Calculated properties

Formula  Symmetry  Theory  Shortest C–H distance [Å]  Shortest C–N distance [Å]  Shortest S–F distance [Å]
C6H15F4NS  P-1, no. 2  r²SCAN+rVV10  1.09  1.48  1.59